First-principles data

crystal & symmetry & method & remark & phonon-limited electrical resistivity along a at 295 K [uOhm cm] & electrical resistivity due to phonon scattering at 295 K, current along b [uOhm cm] & electrical resistivity due to phonon scattering at 295 K, current along c [uOhm cm] & direction-averaged phonon-limited resistivity at 295 K [uOhm cm] \\
\hline
ZrSi2 & Cmcm & r²SCAN + SOC + Boltzmann transport & the same calculation in r2SCAN missed its lab check & 14.5 & 33.8 & 12.1 & 16.6 \\